DFT results

With r²SCAN, we obtain for Co2AlInO8 [P-1] (spins alternating (010) planes) a crystal density of 5.468 g/cm3 and a nearest-neighbor distance averaged over all atoms of 1.855 Å.
Calculations on YInGaN<sub>3</sub> [Imm2] with r²SCAN yield a crystal density of 7.069 g/cm3, a nearest-neighbor distance averaged over all atoms of 2.212 Å, a unit-cell edge length a of 3.240 Å, a lattice parameter b of 4.754 Å, a unit cell dimension c of 9.623 Å and a mean distance d<sub>avg</sub> of the 6 nearest atoms from the In site of 2.333 Å.
Calculations on LiAuBi2Se4 [P2/m] with r²SCAN yield a crystal density of 7.904 g/cm3, a nearest-neighbor distance averaged over all atoms of 2.793 Å, a unit-cell edge length a of 7.202 Å, a lattice parameter b of 4.079 Å, a unit cell dimension c of 7.317 Å and an angle between the a and c axes of the conventional cell of 113.6 °.
With GGA-PBEsol, we obtain for FeAg<sub>9</sub>Zn<sub>2</sub> [P4/mmm] a crystal density of 10.08 g/cm3, a nearest-neighbor distance averaged over all atoms of 2.815 Å, a unit-cell edge length a of 3.992 Å, a unit cell dimension c of 11.96 Å and a mean distance d<sub>avg</sub> of the 12 nearest atoms from the Ag site of 2.822 Å.
Calculations on MgK<sub>2</sub>SiSe<sub>4</sub> [I-42m] with GGA-PBEsol yield a crystal density of 2.992 g/cm3, a nearest-neighbor distance averaged over all atoms of 2.543 Å, a unit-cell edge length a of 5.732 Å, a unit cell dimension c of 15.08 Å and a mean distance d<sub>avg</sub> of the 4 nearest atoms from the K site of 3.133 Å.
Calculations on KMoOsO6 [P312] with r²SCAN yield a crystal density of 5.031 g/cm3 and a unit-cell edge length a of 5.241 Å.
With r²SCAN, we obtain for TiIrO<sub>4</sub> [Pmmm] a crystal density of 7.966 g/cm3, a nearest-neighbor distance averaged over all atoms of 1.958 Å, a unit-cell edge length a of 6.087 Å, a lattice parameter b of 6.436 Å and a unit cell dimension c of 6.472 Å.
Calculations on Cu<sub>2</sub>HgPbS<sub>2</sub>Te<sub>2</sub> [Fmm2] with r²SCAN yield a crystal density of 6.684 g/cm3, a nearest-neighbor distance averaged over all atoms of 2.465 Å, a unit-cell edge length a of 8.353 Å, a lattice parameter b of 8.484 Å, a unit cell dimension c of 11.98 Å and a mean distance d<sub>avg</sub> of the 4 nearest atoms from the Pb site of 2.779 Å.
With r²SCAN, we obtain for Ag<sub>2</sub>CoAl<sub>3</sub> [P4/mmm] a crystal density of 6.782 g/cm3, a nearest-neighbor distance averaged over all atoms of 2.624 Å, a unit-cell edge length a of 2.949 Å, a unit cell dimension c of 10.01 Å and a mean distance d<sub>avg</sub> of the 12 nearest atoms from the Ag site of 2.836 Å.
Calculations on TiFe<sub>2</sub>In [P4/mmm] with r²SCAN (remark: doubtful) yield a crystal density of 7.419 g/cm3, a nearest-neighbor distance averaged over all atoms of 2.633 Å, a unit-cell edge length a of 3.205 Å, a unit cell dimension c of 5.980 Å and a mean distance d<sub>avg</sub> of the 14 nearest atoms from the In site of 2.968 Å.
With rev-vdW-DF2, we obtain for PbFBr [C2/m] a crystal density of 6.275 g/cm3, a nearest-neighbor distance averaged over all atoms of 2.636 Å, a unit-cell edge length a of 10.61 Å, a lattice parameter b of 4.248 Å, a unit cell dimension c of 7.488 Å and an angle between the a and c axes of the conventional cell of 106.2 °.
With r²SCAN, we obtain for Sc<sub>2</sub>TiLaO<sub>6</sub> [R3] a crystal density of 4.927 g/cm3, a nearest-neighbor distance averaged over all atoms of 2.098 Å, a unit-cell edge length a of 5.494 Å, a unit cell dimension c of 14.42 Å and a mean distance d<sub>avg</sub> of the 3 nearest atoms from the La site of 2.314 Å.